First-principles data

Formula & System & Theory & Remark & Initial-state O 1s core-level binding energy shift relative to the O average in the defect-free film [eV] & Initial-state contribution to the O 1s binding energy shift, referenced to the same atom with no defect present [eV] \\
\hline
low-density amorphous InGaZnO4 (4.75 g/cm³) & O atom (bonded to 1 In and 3 Zn; 3.38 Å from the defect) at interstitial H (charge +1; as a hydroxyl; nearest metals In at 2.6 Å, In at 2.7 Å, Zn at 3.0 Å, Zn at 3.6 Å and Zn at 3.8 Å) & r2SCAN & not checked against measurements; a learned potential made the glass; without the cell's charged background, about 0.2 eV higher per unit of positive charge; with the core hole its sign may differ & -0.51 & 0.03 \\